DFT results

Q: What does DFT-r2SCAN give for H at an interstitial site (Hᵢ) in GaP (+1 charge state, C_3v configuration)?
A: The bond length H-P (at the defect, 64-site cell, one k-point) is 1.417 Å and the net spin moment is 0 μB.